Computed values

compound & symmetry & theory & result \\
\hline
HfNb11 & Cmmm & r²SCAN & 5d-projected local density of states at the Fermi level per eV per hafnium atom 1.27; 4d-projected local density of states at the Fermi level per eV per niobium atom 1.19 \\
TiPd5Al & P4/mmm & r²SCAN & 3d-projected local density of states at the Fermi level per eV per titanium atom 0.48; 4d-projected local density of states at the Fermi level per eV per palladium atom 0.057; 3p-projected local density of states at the Fermi level per eV per aluminum atom 0.16 \\
V3Ni5 & Cmmm & r²SCAN & 3d-projected local density of states at the Fermi level per eV per vanadium atom 0.89; 3d-projected local density of states at the Fermi level per eV per nickel atom 0.57 \\
Pt12In3Bi & P4/mmm & r²SCAN & 5d-projected local density of states at the Fermi level per eV per platinum atom 0.63; 5s-projected local density of states at the Fermi level per eV per indium atom 0.11; 5p-projected local density of states at the Fermi level per eV per indium atom 0.054; 6s-projected local density of states at the Fermi level per eV per bismuth atom 0.004; 6p-projected local density of states at the Fermi level per eV per bismuth atom 0.061 \\
MgNiAs & P4/nmm & r²SCAN & 3d-projected local density of states at the Fermi level per eV per nickel atom 0.88; 4s-projected local density of states at the Fermi level per eV per arsenic atom 0.023; 4p-projected local density of states at the Fermi level per eV per arsenic atom 0.49 \\
Rh6In2C & P4/mmm & r²SCAN & 4d-projected local density of states at the Fermi level per eV per rhodium atom 1.11; 5s-projected local density of states at the Fermi level per eV per indium atom 0.20; 5p-projected local density of states at the Fermi level per eV per indium atom 0.12; 2p-projected local density of states at the Fermi level per eV per carbon atom 0.14 \\
Ag4In3 & I4/mmm & r²SCAN & 4d-projected local density of states at the Fermi level per eV per silver atom 0.046; 5s-projected local density of states at the Fermi level per eV per indium atom 0.10; 5p-projected local density of states at the Fermi level per eV per indium atom 0.36 \\
Cr3Pd12Ga & P4/mmm & r²SCAN & 3d-projected local density of states at the Fermi level per eV per chromium atom 1.64; 4d-projected local density of states at the Fermi level per eV per palladium atom 1.04; 4s-projected local density of states at the Fermi level per eV per gallium atom 0.098; 4p-projected local density of states at the Fermi level per eV per gallium atom 0.18 \\
Cu3ZnGe & P-1 & r²SCAN & 3d-projected local density of states at the Fermi level per eV per copper atom 0.077; 3d-projected local density of states at the Fermi level per eV per zinc atom 0.007; 4s-projected local density of states at the Fermi level per eV per germanium atom 0.053; 4p-projected local density of states at the Fermi level per eV per germanium atom 0.35 \\
Mg2TiAl5 & I4/mmm & r²SCAN & 3d-projected local density of states at the Fermi level per eV per titanium atom 0.93; 3p-projected local density of states at the Fermi level per eV per aluminum atom 0.23 \\
Sc2TaRh3 & Cmmm & r²SCAN & 3d-projected local density of states at the Fermi level per eV per scandium atom 0.41; 5d-projected local density of states at the Fermi level per eV per tantalum atom 1.18; 4d-projected local density of states at the Fermi level per eV per rhodium atom 0.57 \\
NbSeS & P-3m1 & r²SCAN+rVV10 & 4d-projected local density of states at the Fermi level per eV per niobium atom 0.87; 4p-projected local density of states at the Fermi level per eV per selenium atom 0.088; 3p-projected local density of states at the Fermi level per eV per sulfur atom 0.14 \\
Dy2Tl & Pmmn & r²SCAN & 5d-projected local density of states at the Fermi level per eV per dysprosium atom 0.57; 6s-projected local density of states at the Fermi level per eV per thallium atom 0.007; 6p-projected local density of states at the Fermi level per eV per thallium atom 0.18 \\
SrPdAl4 & Cmcm & r²SCAN & 4d-projected local density of states at the Fermi level per eV per strontium atom 0.33; 4d-projected local density of states at the Fermi level per eV per palladium atom 0.12; 3p-projected local density of states at the Fermi level per eV per aluminum atom 0.27 \\
Ni2CuGa & P4/mmm & r²SCAN & 3d-projected local density of states at the Fermi level per eV per nickel atom 0.35; 3d-projected local density of states at the Fermi level per eV per copper atom 0.066; 4s-projected local density of states at the Fermi level per eV per gallium atom 0.076; 4p-projected local density of states at the Fermi level per eV per gallium atom 0.14 \\
Ta5Pd2 & I4/mmm & r²SCAN & 5d-projected local density of states at the Fermi level per eV per tantalum atom 0.81; 4d-projected local density of states at the Fermi level per eV per palladium atom 0.20 \\
Pt2TaGa & P63/mmc & r²SCAN & 5d-projected local density of states at the Fermi level per eV per platinum atom 0.43; 5d-projected local density of states at the Fermi level per eV per tantalum atom 1.09; 4s-projected local density of states at the Fermi level per eV per gallium atom 0.038; 4p-projected local density of states at the Fermi level per eV per gallium atom 0.38 \\
MgNi3In2 & Cmmm & r²SCAN & 3d-projected local density of states at the Fermi level per eV per nickel atom 0.63; 5s-projected local density of states at the Fermi level per eV per indium atom 0.056; 5p-projected local density of states at the Fermi level per eV per indium atom 0.31 \\
Sc8Ag2Al & C2/m & r²SCAN & 3d-projected local density of states at the Fermi level per eV per scandium atom 1.33; 4d-projected local density of states at the Fermi level per eV per silver atom 0.11; 3p-projected local density of states at the Fermi level per eV per aluminum atom 0.45 \\
FeNi6Sb & P4/mmm & r²SCAN & 3d-projected local density of states at the Fermi level per eV per iron atom 0.28; 3d-projected local density of states at the Fermi level per eV per nickel atom 0.86; 5s-projected local density of states at the Fermi level per eV per antimony atom 0.014; 5p-projected local density of states at the Fermi level per eV per antimony atom 0.32 \\
BaNi2In & R-3m & r²SCAN & 5d-projected local density of states at the Fermi level per eV per barium atom 0.32; 3d-projected local density of states at the Fermi level per eV per nickel atom 0.61; 5s-projected local density of states at the Fermi level per eV per indium atom 0.029; 5p-projected local density of states at the Fermi level per eV per indium atom 0.51 \\
Ti10Sn6Si & P-31m & r²SCAN & 3d-projected local density of states at the Fermi level per eV per titanium atom 1.04; 5s-projected local density of states at the Fermi level per eV per tin atom 0.003; 5p-projected local density of states at the Fermi level per eV per tin atom 0.071; 3p-projected local density of states at the Fermi level per eV per silicon atom 0.095 \\
Zr4NbC4 & I4/m & r²SCAN & 4d-projected local density of states at the Fermi level per eV per zirconium atom 0.53; 4d-projected local density of states at the Fermi level per eV per niobium atom 1.44; 2p-projected local density of states at the Fermi level per eV per carbon atom 0.13 \\
Tb4Co2C3 & P2/m & r²SCAN & 5d-projected local density of states at the Fermi level per eV per terbium atom 0.43; 3d-projected local density of states at the Fermi level per eV per cobalt atom 0.42; 2p-projected local density of states at the Fermi level per eV per carbon atom 0.086 \\